Computed values

- monoclinic HfO2, oxygen interstitial (O_i), charge -1, spin 1/2, about C1 symmetry, nucleus: Hf with 8 O at 2.06 to 2.31 Å, 2.1 Å from the atom with the most spin: PBEsol on HSE06 geometries (remark: this charge is never the stable one; the isotropic part lacks core polarization) isotropic ¹⁷⁷Hf hyperfine coupling a -20.9 MHz, axial ¹⁷⁷Hf hyperfine coupling b (A∥ = a + 2b) -0.49 MHz